Computed values

[r2SCAN+rVV10] BeO(0001)A/hexagonal MoS2(0001) stack: work of separation = 0.377 J/m^2, shortest interatomic distance across the interface = 2.97 Å, dipole-induced potential shift at the interface = 0.0731 eV
[r2SCAN+rVV10] NaCl(100)/cubic ZnS(100) stack, fit 2: work of separation = 0.508 J/m^2, shortest interatomic distance across the interface = 2.66 Å, dipole-induced potential shift at the interface = -1.26 eV
[r2SCAN+rVV10] hexagonal MoS2(0001)/Bi2TeO5(100) stack: work of separation = 0.339 J/m^2, shortest interatomic distance across the interface = 3.19 Å, dipole-induced potential shift at the interface = 0.0675 eV
[r2SCAN+rVV10] Pnma PdGe(111) on Pnma TiSi(001): work of separation = 2.85 J/m^2, shortest interatomic distance across the interface = 2.35 Å, V_CPD = 0.521 eV
[r2SCAN+rVV10] Ir(110)/LaSn3(110) stack: work of separation = 3.86 J/m^2, shortest interatomic distance across the interface = 2.69 Å, V_CPD = 0.794 eV
[r2SCAN+rVV10] R-3m NaLuS2(10-14) on R-3m KLuS2(10-11), fit 2: work of separation = 0.460 J/m^2, shortest interatomic distance across the interface = 2.64 Å, dipole-induced potential shift at the interface = 0.595 eV
[r2SCAN+rVV10] NiGe(001)/TiSb2(110) stack: work of separation = 2.43 J/m^2, shortest interatomic distance across the interface = 2.52 Å, V_CPD = -0.00916 eV
[r2SCAN+rVV10] WS2(0001)/tetragonal ZrO2(101) stack: work of separation = 0.352 J/m^2, shortest interatomic distance across the interface = 2.93 Å, dipole-induced potential shift at the interface = 0.0122 eV
[r2SCAN+rVV10] KCl(100)/cubic GaN(100) stack: work of separation = 1.12 J/m^2, shortest interatomic distance across the interface = 2.36 Å, dipole-induced potential shift at the interface = -1.36 eV
[r2SCAN+rVV10] P63/mmc BN(0001) on F-43m SiC(110): work of separation = 0.371 J/m^2, shortest interatomic distance across the interface = 3.17 Å, dipole-induced potential shift at the interface = -0.563 eV
[r2SCAN+rVV10] NaCl(110)/La2Si2O7(011) stack: work of separation = 0.760 J/m^2, shortest interatomic distance across the interface = 2.23 Å, dipole-induced potential shift at the interface = 1.72 eV
[r2SCAN+rVV10] Gd2BiO2(001)/δ-NbN(100) stack: work of separation = 1.61 J/m^2, shortest interatomic distance across the interface = 2.44 Å, V_CPD = 0.783 eV
[r2SCAN+rVV10] Ti(0001)/Mg2GeO4(111) stack (remark: this method failed a lab check: work of separation): work of separation = 5.02 J/m^2
[r2SCAN+rVV10] Pbcm PbO(100) on R-3c LaAlO3(0001): work of separation = 0.394 J/m^2, shortest interatomic distance across the interface = 2.61 Å, dipole-induced potential shift at the interface = 0.0160 eV
[r2SCAN+rVV10] LaPd3(111)/HfW2(111) stack: work of separation = 4.33 J/m^2, shortest interatomic distance across the interface = 2.71 Å, V_CPD = -1.42 eV
[r2SCAN+rVV10] Pm-3m RuAl(100) on F-43m GaN(100) (remark: this method failed a lab check: work of separation): work of separation = 5.16 J/m^2